DFT results

With PBEsol ΔSCF on r²SCAN+rVV10 geometries, we obtain for an O atom (in O4Ru; bonded to Ru, and to Si of the surface) of reacted RuO4 (turned into CH3O4Ru (with CH3 from the slab, on Si)) on amorphous SiO2 with 2.1 OSiMe3 and 2.1 OH per nm² (adsorbed at a surface density of 0.69 × 10¹⁴ per cm²) (remark: its lab check passed, but had no case like this; one small patch, and a learned potential made the glass; the surface is metastable, as it has a lower form; other products may be lower) an EB(O 1s) (adsorbate-free surface E_vac = 0, calibrated to one experimental line) of 536.45 eV and an O 1s BE shift from the substrate signal of -1.09 eV.
With HSE06 ΔSCF on r²SCAN+rVV10 geometries, we obtain for an O atom (in C5H7O2; bonded to C, and to 2 Zr of the surface) of reacted acetylacetone (enol) (split into C5H7O2 (on Zr) and H (on O)) on hydroxylated monoclinic ZrO2(-111), with 4.5 bridging OH per nm² (coverage 0.75 per nm²) (remark: its lab check passed, but had no case like this; other products may be lower) an EB(O 1s) (adsorbate-free surface E_vac = 0, calibrated to one experimental line) of 536.41 eV and an O 1s BE shift from the substrate signal of 1.78 eV.
Calculations on an O atom (in a molecule with no bond to the surface; bonded to C; accepting an H bond from N) of intact adsorbed HCOOH on amorphous Si₃N₄ (NH₂: 4.3 nm⁻², NH: 4.3 nm⁻²) (adsorbed at a surface density of 0.86 × 10¹⁴ per cm²) with r²SCAN ΔSCF on r²SCAN+rVV10 geometries (remark: its lab check passed, but had no case like this; one small patch, and a learned potential made the glass; the surface is metastable, as it has a lower form; less sure, as electrons probably drifted into a level that the hole pulls down) yield an EB(O 1s) (adsorbate-free surface E_vac = 0, calibrated to one experimental line) of 536.14 eV.
Calculations on an O atom (bonded to 3 Hf at 2.07 to 2.16 Å; 2.0 Å from the defect's centre; 3.6 Å into the monoclinic HfO2(010) from the electrode's outer plane) at an O vacancy (2.0 Å into the monoclinic HfO2(010) from the electrode's outer plane) in a stack of (010)-oriented monoclinic HfO₂ between two (001)-oriented TiN electrodes with PBEsol ΔSCF on r²SCAN geometries (remark: atoms' shifts narrowly missed their lab check; one small model of the interface; the stack has a lower, rebuilt form; the oxide's binding energies are probably too high) yield an O 1s core-electron binding energy (CEBE) from the Fermi level, with one-line calibration to experiment of 531.07 eV.
With r²SCAN ΔSCF on r²SCAN+rVV10 geometries, we obtain for a surface O atom (bonded to 2 Al, and to B of the adsorbate; accepting an H bond from O; 0.1 Å above the adsorbate-free surface's top heavy atom) beside the adsorbed product of the step O-H* + B2H6 → O-B2H5* + H2 on hydroxylated α-Al₂O₃(0001) surface with 15.3 bridging OH groups per nm² (adsorbed at a surface density of 0.73 × 10¹⁴ per cm²) (remark: its lab check passed, but had no case like this; the product may have lower forms) an EB(O 1s) (adsorbate-free surface E_vac = 0, calibrated to one experimental line) of 535.59 eV, an O 1s BE shift from the substrate signal of 1.35 eV, an initial-state part of BE(O 1s) − BE(substrate O 1s) of 0.93 eV and a final-state term of ΔEB(O 1s) relative to the substrate peak of 0.42 eV.
With r²SCAN ΔSCF on r²SCAN+rVV10 geometries, we obtain for a surface O atom (bonded to 2 H and Hf; donating an H bond to O; 0.4 Å above the adsorbate-free surface's top heavy atom) beside reacted BuPO3H2 (split into C4H10O3P (on Hf) and H (on O)) on hydroxylated m-HfO₂(1̄11) with terminal and bridging OH coverages of 2.3 and 2.3 nm⁻² (adsorbed at a surface density of 0.76 × 10¹⁴ per cm²) (remark: its lab check passed, but had no case like this; other products may be lower) an EB(O 1s) (adsorbate-free surface E_vac = 0, calibrated to one experimental line) of 538.53 eV, an O 1s BE shift from the substrate signal of 3.33 eV, an initial-state part of BE(O 1s) − BE(substrate O 1s) of 1.39 eV and a final-state term of ΔEB(O 1s) relative to the substrate peak of 1.94 eV.
With HSE06 ΔSCF on r²SCAN+rVV10 geometries, we obtain for a surface O atom (bonded to Ga and In, and to Zn of the adsorbate; 0.1 Å below the adsorbate-free surface's top heavy atom) beside intact adsorbed ZnCl2 on pristine am-InGaZnO₄ surface (adsorbed at a surface density of 0.86 × 10¹⁴ per cm²) (remark: its lab check passed, but had no case like this; one small patch, and a learned potential made the glass) an EB(O 1s) (adsorbate-free surface E_vac = 0, calibrated to one experimental line) of 536.52 eV and an O 1s BE shift from the substrate signal of 0.47 eV.
Calculations on an O atom (in C5H9O2; bonded to C, and to Si of the surface; accepting an H bond from O) of reacted acetylacetone (enol) (turned into C5H9O2 (with H from the slab, on Si)) on Si(111), with one H on each top Si atom (coverage 0.87 per nm²) with HSE06 ΔSCF on r²SCAN+rVV10 geometries (remark: other products may be lower) yield an EB(O 1s) (adsorbate-free surface E_vac = 0, calibrated to one experimental line) of 536.32 eV.
Calculations on an O atom (in CO; bonded to C) of reacted Ni(CO)4 (split into C3NiO3 (on Ni and Si) and CO (on Ni)) on pristine NiSi(010) in the Pnma setting with b as the smallest lattice parameter (adsorbed at a surface density of 0.89 × 10¹⁴ per cm²) with RPBE ΔSCF on r²SCAN+rVV10 geometries (remark: its lab check passed, but had no case like this; the thin slab distorts; the surface is metastable, as it has a lower form; other products may be lower) yield an O 1s core-level binding energy (CLBE, Fermi-level reference, aligned to one measured peak) of 532.70 eV.
With PBEsol ΔSCF on r²SCAN+rVV10 geometries, we obtain for an O atom (bonded to Mo, and to Al of the surface) of intact adsorbed MoO2Cl2 on bare AlN(101̄0) surface (adsorbed at a surface density of 1.08 × 10¹⁴ per cm²) (remark: its lab check passed, but had no case like this; partly dissociated, with a bond stretched by over 18%; at best metastable, as a reacted form is lower; less sure, as electrons probably drifted into a level that the hole pulls down) an EB(O 1s) (adsorbate-free surface E_vac = 0, calibrated to one experimental line) of 536.29 eV.
With r²SCAN ΔSCF on r²SCAN+rVV10 geometries, we obtain for a surface O atom (bonded to 3 Ru, and to Hf of the adsorbate; 0.1 Å above the adsorbate-free surface's top heavy atom) beside intact adsorbed HfCp(NMe2)3 on Ru(0001)-(2×2) with 0.25 ML of O in hcp sites (adsorbed at a surface density of 0.99 × 10¹⁴ per cm²) (remark: its lab check passed, but had no case like this) an O 1s core-level binding energy (CLBE, Fermi-level reference, aligned to one measured peak) of 530.63 eV.
Calculations on an O atom (bonded to C, and to Cu of the surface) of intact adsorbed tBuCOOH on bare Cu(111) (coverage 1.14 per nm²) with PBEsol ΔSCF on r²SCAN+rVV10 geometries (remark: its lab check passed, but had no case like this) yield an O 1s core-level binding energy (CLBE, Fermi-level reference, aligned to one measured peak) of 532.08 eV.
With RPBE ΔSCF on r²SCAN+rVV10 geometries, we obtain for a surface O atom (bonded to H, and to Si of the adsorbate; 1.8 Å above the adsorbate-free surface's top heavy atom) beside reacted SiH3Cl (split into ClSi (on Ir and O), 2 × H (on Ir) and OH (with O from the slab, with no bond to the surface)) on Ir(111), with a quarter layer of O in fcc hollows (2×2) (coverage 0.98 per nm²) (remark: its lab check passed, but had no case like this; other products may be lower) an O 1s core-level binding energy (CLBE, Fermi-level reference, aligned to one measured peak) of 531.33 eV.